{"compound": "orthorhombic ordered Hf0.25Zr0.25Ti0.5O2", "space_group": "C222", "system": "biaxially strained by -0.75% in the (001) plane", "method": "B3LYP", "theoretical VBM–CBM gap [eV]": 4.01}
{"compound": "tetragonal ordered Sc0.5In0.5N", "space_group": "P4/nmm", "method": "GW (G0W0 from PBEsol)", "theoretical VBM–CBM gap [eV]": 1.65}